Formula	Space group	Theory	Remark	Result
Re5Fe3	No. 65	MACE-MPA-0 (machine-learned potential)	-	shear modulus (Hill average) 120.9 GPa; Young's modulus (Hill average) 315.2 GPa; Poisson's ratio (Hill average) 0.303; longitudinal speed of sound in a polycrystal 5.014 km/s; transverse speed of sound in a polycrystal 2.663 km/s; elastic Debye temperature 373.2 K
CuHg2GaTe4	No. 82	PBEsol	-	shear modulus (Hill average) 18.98 GPa; Young's modulus (Hill average) 50.36 GPa; elastic constant C11 64.56 GPa; elastic constant C12 40.66 GPa; elastic constant C13 40.64 GPa; elastic constant C33 62.31 GPa
CoRh3Bi4S4	No. 146	PET-OMat-S (machine-learned potential)	-	shear modulus (Hill average) 56.19 GPa; Young's modulus (Hill average) 143.6 GPa; elastic constant C11 180.3 GPa; elastic constant C12 69.90 GPa; elastic constant C13 73.63 GPa; elastic constant C33 173.8 GPa
Sr3NiN2O	P4/mmm	SevenNet-l3i5 (machine-learned potential)	not the ground state	shear modulus (Hill average) 37.35 GPa; Young's modulus (Hill average) 95.43 GPa; elastic constant C11 115.7 GPa; elastic constant C12 45.93 GPa; elastic constant C13 39.89 GPa; elastic constant C33 166.0 GPa
CaSnS2	No. 123	PET-OMat-S (machine-learned potential)	-	shear modulus (Hill average) 30.53 GPa; Young's modulus (Hill average) 77.21 GPa; energy relative to the P21/m structure -3.99 meV/atom; Poisson's ratio (Hill average) 0.264; longitudinal speed of sound in a polycrystal 5.006 km/s; transverse speed of sound in a polycrystal 2.833 km/s
AlSc4N5	R-3m	PET-OMat-S (machine-learned potential)	-	shear modulus (Hill average) 139.4 GPa; Young's modulus (Hill average) 339.3 GPa; elastic constant C11 397.7 GPa; elastic constant C12 111.8 GPa; elastic constant C13 85.95 GPa; elastic constant C33 432.5 GPa
AgHF2	P63/mmc	r2SCAN	-	shear modulus (Hill average) 1.94 GPa; Young's modulus (Hill average) 5.73 GPa; elastic constant C11 44.88 GPa; elastic constant C12 42.88 GPa; elastic constant C13 49.91 GPa
Cd5Be3Se6Te2	R3m	PET-MAD-S 1.6 (machine-learned potential)	-	shear modulus (Hill average) 17.74 GPa; Young's modulus (Hill average) 47.51 GPa; elastic constant C11 66.54 GPa; elastic constant C12 34.95 GPa; elastic constant C13 35.22 GPa; elastic constant C33 111.0 GPa
InAlAsSb	Pmc21	PBEsol	-	shear modulus (Hill average) 27.01 GPa; Young's modulus (Hill average) 69.54 GPa; Poisson's ratio (Hill average) 0.287; Vickers hardness (empirical estimate) 4.078 GPa; longitudinal speed of sound in a polycrystal 4.279 km/s
Ir4As4TeS3	No. 146	MACE-MPA-0+D3(BJ) (machine-learned potential)	-	shear modulus (Hill average) 97.27 GPa; Young's modulus (Hill average) 248.0 GPa; elastic constant C11 317.5 GPa; elastic constant C12 125.6 GPa; elastic constant C13 122.4 GPa; elastic constant C33 281.4 GPa
LiTiPtGa	No. 216	PBEsol	-	shear modulus (Hill average) 77.79 GPa; Young's modulus (Hill average) 199.0 GPa; elastic constant C11 201.7 GPa; elastic constant C12 124.2 GPa; elastic constant C44 123.7 GPa
Sc2PAs	No. 166	MACE-MPA-0 (machine-learned potential)	-	shear modulus (Hill average) 63.22 GPa; Young's modulus (Hill average) 154.1 GPa; elastic constant C11 169.6 GPa; elastic constant C12 43.61 GPa; elastic constant C13 57.95 GPa; elastic constant C33 163.4 GPa